Calculated properties

Crystal, Space group, Case, Theory, Substitution energy [eV]
ScPtIn2, Cmcm, "Ga substituting for In, 1 in 16", HSE06, -0.26